Calculated properties

## SiO2(101) (α-cristobalite, 4.9 single silanols/nm²), band of the O-H stretch of OH bonded to Si (the higher in wavenumber of 2 such; one mode per cell) at the reacting site after the step O-SiMe3* + Si2Cl6 → O-Si(SiCl3)Cl2* + SiMe3Cl (earlier: SiMe3(NMe2) binds at O-H and loses NMe2 as HNMe2; SiCl3 = trichlorosilyl), cell area 1.6 nm²
PBEsol results
remark: not checked against measurements; the product may have lower forms
infrared band strength per cell for out-of-plane polarisation: 74 km/mol

## clean Si(001)-2×1, band of the symmetric C-H stretch of CH3 bonded to Si (one mode per cell) at the reacting site after the step SiH3CH3(g) → SiH2CH3* + H* (at neighbouring atoms of two dimers in one row (bare Ge and bare Ge)), 2.4 nm² cell
PBEsol results
remark: not checked against measurements; the product may have lower forms
infrared band strength per cell for out-of-plane polarisation: 0.1 km/mol

## β-Si3N4(0001) (NH2: 6.0 nm⁻², NH: 6.0 nm⁻²), band of the antisymmetric N-H stretch of NH2 bonded to Hf (2 modes per cell) at the reacting site after the step N-Hf(NH2)(NEtMe)2* + NH3 → N-Hf(NH2)2(NEtMe)* + HNEtMe (earlier: Hf(NEtMe)4 binds at N-H and loses NEtMe as HNEtMe, then NH3 replaces the grafted group's NEtMe with NH2, releasing HNEtMe), cell area 1.5 nm²
PBEsol results
remark: not checked against measurements; the product may have lower forms
infrared band strength per cell for out-of-plane polarisation: 1.8 km/mol

## amorphous HfO2 with 6.7 OH per nm², band of the O-H stretch of hydrogen-bonded OH bonded to two Hf (one mode per cell) at the reacting site after the step O-H* + SiMe3(NMe2) → O-SiMe3* + HNMe2, 1.2 nm² cell
PBEsol results
remark: not checked against measurements; one small patch, and a learned potential made the glass; the product may have lower forms; rough, from few k-points
IR band intensity per simulation cell (sum over both field directions parallel to the surface): 1600 km/mol

## clean (0001) surface of ruthenium, band of the antisymmetric deformation of CH3 bonded to N (mixed with the umbrella of CH3 bonded to N; the higher in wavenumber of 2 such; 16 modes per cell) at the reacting site after the step Ta(NMe2)5 → Ta(NMe2)4* + NMe2*, cell area 1.0 nm²
r2SCAN+rVV10 results
remark: not checked against measurements; the product may have lower forms
infrared band strength per cell for out-of-plane polarisation: 11 km/mol

## a-InGaZnO4 with 6.9 surface OH sites per nm², band of the Si-O stretch of O bonded to Ga and Si (one mode per cell) at the reacting site after the step O-H* + Si2Cl6 → O-Si(SiCl3)Cl2* + HCl (SiCl3 = trichlorosilyl), cell area 1.2 nm²
PBEsol results
remark: not checked against measurements; one small patch, and a learned potential made the glass; the product may have lower forms
infrared band strength per cell for out-of-plane polarisation: 69 km/mol